DFT results

Task: estimate the r2SCAN+rVV10 result for the removal of one surface atom as SiO(g) on 4H-SiC(000-1), with one H on each top C atom, after adsorbing 1.0 O per nm² (0.98 nm² cell) (remark: not checked against measurements; a rebuilt layer, which a real surface needn't reach; an upper bound; on the hexagonally stacked one of this polytype's two terraces).
Answer: energy of removal at the most favourable site found, using surface ligands where any are needed 9.15 eV

Q: What does PBEsol give for diffusion of the pair of substitutional Cl and a vacancy on Al sites along the coincidence interface of Al3Sc(111) with O-terminated α-quartz SiO2(0001) (matched at 3:4 surface cells, rotated by 30°, SiO2 strained by 1.7% and 1.7%) (remark: the same calculation in r2SCAN missed its lab check; an idealized interface; a lower structure may exist)?
A: The migration barrier along [101̄] is 2.69 eV, the migration barrier along [1̄21̄] is 2.69 eV, the lowest activation energy for migration along the boundary minus that in the bulk is 1.18 eV and the migration barrier in the easiest direction minus the bulk's, plus the segregation energy is -3.07 eV.

Q: What does r2SCAN give for interstitial In near the interface of amorphous SiO₂ on amorphous InGaZnO₄ (model 2) (amorphous SiO₂ layer, 0.6 Å away from interface 1, bonded to 6 oxygen atom(s) when the charge is +3 and 6 when it is +1) (remark: one site in one model; a metastable level in HSE06; the same calculation in HSE06 missed its lab check)?
A: The (+2/+1) charge transition level above the VBM of amorphous InGaZnO₄ is 0.94 eV.

Q: What does LC-ωPBE-D3(BJ)/SMD//B3LYP-D4 give for the aqueous cleavage of the Ga-O bond of Ga(OH)2(H2O)-OIn(OH)2(H2O) (a cluster model of an oxide of In, Ga, Zn or Sn, such as IGZO or ITO) by oxalic acid (3 further explicit waters, etchant at 1 mol/L, a path on which the metal first binds the new group) (remark: this method missed its lab check; the metal has fewer neighbors than in many solids, so may react far more easily than its film; the metal may hold too few waters; ωB97M-V's barriers on metals are below measured ones; forms with a further bridge, which can be much lower, were left out)?
A: The Gibbs energy of activation at 25 °C taken as the largest increase from the reactants or any preceding minimum is 51.2 kJ mol⁻¹ and the log10 k (Eyring, per bond, k in s⁻¹, 25 °C, 1 M etchant) is 3.8.

Task: estimate the rev-vdW-DF2 result for the reaction CC(O)O* → CO2* + C* on Pt(111) (remark: not checked against measurements).
Answer: reaction energy for separately adsorbed reactants and products -0.65 eV

Task: estimate the LAK on r2SCAN geometries result for an O atom (neighbours In at 2.18 Å (which has 5 O), In at 2.23 Å (4 O), In at 2.23 Å (5 O), In at 2.25 Å (6 O); 2.77 Å from the defect) at an O vacancy holding one H (charge 0; as H on metal; the missing O was bonded to 2 In and 1 Zn; nearest metals In at 1.9 Å, In at 2.1 Å, Zn at 2.1 Å, Ga at 3.3 Å and Zn at 3.4 Å) in amorphous InGaZnO₄ cooled from the melt at 3 K/ps (remark: a learned potential made the glass; it may ionize in a larger cell; this form is never the stable one in HSE06).
Answer: s-orbital spin population in the atom's PAW sphere 0.015 electrons and p-orbital spin population in the atom's PAW sphere 0.072 electrons

Q: What does RPBE//r2SCAN+rVV10 give for the etch step (*N)2(*NH)SiF + HF(g) + HF(g) → (*N)(*NH)SiF2 + *NH + HF(g) (HF breaking the Si-N back bond (to *N), with a second HF as the proton's relay) on β-phase Si₃N₄ (0001) surface functionalized with fluorine at 6.0 atoms/nm² and NH at 6.0 groups/nm² (1.50 nm² surface cell) (remark: not checked against measurements)?
A: The ΔE_ads of the co-adsorbed reactant pair (negative if favorable) is -0.18 eV.

Q: What does HSE06 on r2SCAN geometries give for an O atom (bonded to 3 In and 1 Ga; to 2 In and 1 Ga without the defect; 2.83 Å from the defect) at interstitial H (charge -1; as H on metal; nearest metals In at 1.8 Å, In at 1.9 Å, Ga at 2.6 Å, Ga at 3.0 Å and Ga at 3.1 Å) in amorphous In-Ga oxide (In:Ga = 1:2) (remark: such values missed their lab check; a learned potential made the glass; usually not the lowest form at this charge; includes a lasting rearrangement of the glass)?
A: The electric quadrupole coupling constant C_Q of the O-17 nucleus is 3.20 MHz.

Q: What does r2SCAN on HSE06 geometries give for K on Ga's site in wurtzite GaN (P63mc) (charge -1, spin 1/2, about Cs symmetry, nucleus: Ga with 4 N at 1.93 to 1.95 Å, 4.59 Å from the atom with the most spin, mean of 2 alike) (remark: rough, as it's sensitive to the k-mesh; the isotropic part lacks core polarization; in a test radical the isotropic part was over 25% off the all-electron value)?
A: The isotropic hyperfine parameter a(⁶⁹Ga) is 1.98 MHz and the Ga-69 dipolar hyperfine constant A_dip (A∥ = A_iso + 2A_dip) is 3.09 MHz.

Q: What does PBEsol on r2SCAN geometries give for Pt migration by the vacancy mechanism in AuAl2 (Fm-3m) (starting from Pt on Al's site and a vacancy of Al, whose lowest pair has Pt moved to Au's site) (remark: the same calculation in r2SCAN missed its lab check)?
A: The extrinsic diffusion activation energy (fixed vacancy concentration) is 0.73 eV.

Q: What does DD-PBE0 on HSE06 geometries give for Ge on C's site next to Mg on C's site in C (Fd-3m) (charge -1, spin 1/2, about Cs symmetry)?
A: The combined contribution of all carbon atoms to the net spin magnetisation is 0.96 electrons, the combined contribution of all germanium atoms to the net spin magnetisation is 0.01 electrons and the combined contribution of all magnesium atoms to the net spin magnetisation is 0.02 electrons.

Task: estimate the LAK on r2SCAN geometries result for a Ga atom (bonded to 5 O; 3.96 Å from the defect) at an O vacancy (charge 0; the missing O was bonded to 4 Zn; nearest metals Zn at 1.8 Å, Zn at 1.8 Å, Zn at 1.9 Å, Zn at 3.0 Å and Ga at 3.3 Å) in amorphous Ga-Zn-O with Ga:Zn = 1:1 (remark: such values missed their lab check; a learned potential made the glass).
Answer: ⁷¹Ga quadrupolar coupling constant C_Q 25.0 MHz

Q: What does r2SCAN+rVV10//rev-vdW-DF2 give for the reaction Ir(Me-amd)(CO)2* → Ir(CO)2* + Me-amd* on Ir(111) precovered with 11.2 Al per nm² (1.61 nm² cell, Me-amd: N,N'-dimethylacetamidinate) (remark: the same calculation in rev-vdW-DF2 missed its lab check on clean surfaces' barriers; the surface itself rearranges; the search may have missed a lower arrangement of the layer)?
A: The transition-state energy referenced to the vapour-phase reactant is -4.51 eV.

Q: What does r2SCAN give for iron in an interstitial position in YAG (YAG) (Ia3̄d)?
A: The nearest-neighbour distance d_NN of Fe (neighbour: O), charge +3 is 1.78 Å, the nearest-neighbour distance d_NN of Fe (neighbour: O), charge +2 is 1.82 Å, the nearest-neighbour distance d_NN of Fe (neighbour: O), charge +1 is 1.84 Å, the nearest-neighbour distance d_NN of Fe (neighbour: O), charge 0 is 1.98 Å and the nearest-neighbour distance d_NN of Fe (neighbour: O), charge -1 is 1.85 Å.

Task: estimate the r2SCAN+rVV10 on rescaled r2SCAN geometries result for phosphorus in an interstitial position in AlN₂Ti (I4₁/amd) (lowest-energy site, P referenced to gas-phase P2) (remark: not checked against measurements; the small cell strains the interstitial, raising its energy).
Answer: heat of solution without zero-point correction 6.59 eV and energy of solution corrected for zero-point vibrations using r2SCAN frequencies 6.65 eV

Q: What does r2SCAN+rVV10//rev-vdW-DF2 give for the reaction Ti(N(CH3)2)2Cl2* → Ti(N(CH3)2)2Cl* + Cl* on Si-terminated C54-TiSi2(111) precovered with 8.8 Si per nm² (surface cell area 1.36 nm²) (remark: the same calculation in rev-vdW-DF2 missed its lab check on clean surfaces' barriers; DFT didn't follow the whole path; it binds differently on the clean surface)?
A: The transition-state destabilisation relative to the clean surface, both energies referenced to the gas (positive = less stable) is 0.61 eV.

Task: estimate the PBE0-D3(BJ)//ωB97X-D3(BJ) result for the gas-phase dissociative electron attachment e⁻ + CrO2(NMe2)2 → CrO2(NMe2) + NMe2⁻ (remark: not checked against measurements; the double hybrid and the other functionals disagree).
Answer: reaction threshold energy from thermochemistry at 0 K 1.83 eV

Task: estimate the rev-vdW-DF2 result for an ordered monolayer of the thiol C7H8S (R-SH → RS* + H*, R = benzyl, H* on a surface anion) on bare wurtzite ZnO(101̄0) (packing density 2.98 molecules/nm², 1 per supercell) (remark: this kind of calculation missed its lab check).
Answer: SAM thickness (uncoated surface's top atom to molecules' top atom, H atoms excluded) 5.6 Å

Q: What does r2SCAN give for migration of the titanium interstitial in dinickel silicide (Pnma) (lattice parameters b < a < c)?
A: The Q_B(Ti, TS) from Bader charge analysis is 1.33 e, the magnetic moment of Ti at the transition state is 0 μB, the relaxation volume at the saddle point is 26.2 Å³, the closest Ti-Ni contact in the saddle-point configuration is 2.17 Å and the closest Ti-Si contact in the saddle-point configuration is 2.34 Å.

Q: What does RPBE//rev-vdW-DF2 give for atomic O on CH₂CHCHCH₂-precovered Mo(110) (1.8 CH₂CHCHCH₂/nm²) (surface cell area 1.12 nm²) (remark: the same calculation in rev-vdW-DF2 missed its lab check on clean surfaces; the layer has a lower arrangement that the search missed)?
A: The formation energy relative to H₂O(g) and H₂(g) is -1.46 eV and the change in E_ads with respect to the pristine surface (positive = less strongly bound) is -0.05 eV.

Task: estimate the PBEsol result for interstitial C next to a vacancy of Ti in TiSi (Pnma) (remark: not checked against measurements; only metastable, as the same atoms are lower as a pair).
Answer: ΔE_f relative to the most stable C site (Ti-rich limit set by E_f = 0 for a native defect) 5.29 eV, ΔE_f relative to the most stable C site (Si-rich limit set by E_f = 0 for a native defect) 0.21 eV and E_f − E_f,min for C sites at mid-range chemical potentials 1.96 eV

Q: What does r2SCAN+rVV10//rev-vdW-DF2 give for the reaction Rh(EtCp)(chd)* → Rh(chd)* + (EtCp)* on Rh(111) precovered with 1.3 (EtCp) per nm² (1.57 nm² cell, chd: 1,3-cyclohexadiene) (remark: the same calculation in rev-vdW-DF2 missed its lab check on clean surfaces' barriers; the path may rise further; any barrier to entering the layer is left out; only an estimate, as no saddle converged; the slab's lower magnetic state isn't used)?
A: The transition-state energy referenced to the vapour-phase reactant is -1.06 eV.

Task: estimate the PBEsol on HSE06 geometries result for nitrogen at the oxygen position in cubic indium oxide (charge +2, spin 1/2, about C1 symmetry, nucleus: In with 5 O at 2.14 to 2.19 Å and 1 N at 2.29 Å, 2.29 Å from the atom with the most spin) (remark: the isotropic part lacks core polarization).
Answer: ¹¹⁵In isotropic hyperfine constant -103 MHz and axial component of the ¹¹⁵In hyperfine tensor, (A∥ − a_iso)/2 2.68 MHz

Task: estimate the ωB97M-V/C-PCM//B3LYP-D4 result for the aqueous cleavage of the Ge-Ge bond of Ge(GeH3)(OH)2-GeH3 (a cluster model of germanium) by HF (no further explicit waters, etchant at 1 mol/L, an alternative to the lowest path found, dissociative path) (remark: this method missed its lab check; ωB97M-V's barriers for Ge and SiGe are far above those from measured etch rates).
Answer: Gibbs energy of activation at 25 °C taken as the largest increase from the reactants or any preceding minimum 206.0 kJ mol⁻¹